Computed values

## a Si vacancy with added 4 H near the interface of amorphous SiO2 on amorphous InGaZnO4, 1.8 Å into the amorphous SiO2 from interface 1
HSE06 results
remark: one site in one model; includes a wider rearrangement of the stack; an unsure charge correction; not checked against measurements
interstitial-H binding energy (positive if bound) relative to 4 separate H_i 4.1 Å into amorphous SiO2, Fermi energy at the a-InGaZnO4 CBM: 7.69 eV